DFT results

Ru2RhNiAl4 (Pmm2), -1% uniaxial strain along [100] by r²SCAN → bulk resistivity at room temperature 5.1 micro-ohm cm